First-principles data

Within DFT-r2SCAN, Pt_Ag in rhombohedral Ba4Ag2Ga (R-3m, No. 166) (1 in 8) is found to have an electronic density of states near the Fermi level (within about 0.4 eV) of 0.750 states/eV per atom. Within DFT-PBEsol, neutral Ni_S (next to 4 Co) in rhombohedral Co4NiVS8 (R3m, No. 160) (28-atom cell, from the pure elements) is found to have a formation energy of 3.14 eV. Within DFT-PBEsol, monoclinic Fe2Co3Sb4 (Cm, No. 8) is found to have an electronic density of states near the Fermi level (within about 0.4 eV) of 0.758 states/eV per atom, a near-EF spin polarization of -19.96 % and a largest atomic spin magnetic moment of 2.433 Bohr magnetons. Within rSCAN, cubic V6CoPd (Pm-3, No. 200) is found to have an electronic density of states near the Fermi level (within about 0.4 eV) of 1.211 states/eV per atom. Within DFT-PBEsol, Mg3PdAl3Ge2 (P-62m) is found to have a lowest zone-center optical phonon frequency (negative if imaginary) of 112.5 cm-1. Within DFT-HSE06, neutral Hg_Te (next to 1 Cd and 3 Hg) in trigonal ordered Cd0.5Hg0.5Se0.5Te0.5 (P3m1, No. 156) (32-atom cell, from the pure elements) (remark: doubtful: it includes the strain energy of another functional's geometry) is found to have a formation energy of 1.82 eV. Within DFT-PBEsol, tetragonal HfTa4Si3 (I4/mcm, No. 140) is found to have a second-order elastic constant C33 of 321.1 GPa, a second-order elastic constant C44 of 74.32 GPa, a Poisson's ratio νH in the Hill approximation of 0.285, a longitudinal wave velocity of the polycrystalline aggregate of 5.154 km s⁻¹, a polycrystalline transverse sound velocity of 2.828 km s⁻¹ and an elastic-constant Debye temperature TD of 373.2 K. Neutral V_Ga (5-fold site) in tetragonal SrGa6 (P4/mmm, No. 123) (28-atom cell) was studied in DFT-PBEsol, where its mean radial displacement of the defect's first coordination shell (positive outward) equals -0.244 Å and its largest atomic shift in the host crystal equals 0.249 Å.